First-principles data

Within r²SCAN, an O vacancy in amorphous In-Ga-Zn oxide (In:Ga:Zn = 1:1:2) (mean over O sites bonded to 1 In + 1 Ga + 1 Zn) (remark: a learned potential made the glass; not checked against measurements) is found to have an energy relative to the average O site, charge +2 of 0.01 eV.

oxygen vacancy in amorphous mixed In–Ga oxide, metal ratio In:Ga = 2:1 (O–(2 In, 1 Ga) sites, mean value) was studied in r²SCAN (remark: a learned potential made the glass; not checked against measurements), where its energy relative to the average O site, charge +2 equals 0.03 eV.

interstitial H in amorphous In-Zn-O with an In/Zn atomic ratio of 1/3 (O–(3 In, 1 Zn) sites, mean value) was studied in r²SCAN (remark: a learned potential made the glass; not checked against measurements), where its energy relative to the average O site, charge +1 equals 0.03 eV.

interstitial H in amorphous Ga-Zn-O with an Ga/Zn atomic ratio of 1/5 (avg. over O positions bonded to 3 Zn) was studied in r²SCAN (remark: a learned potential made the glass; not checked against measurements), where its energy relative to the average O site, charge +1 equals -0.49 eV.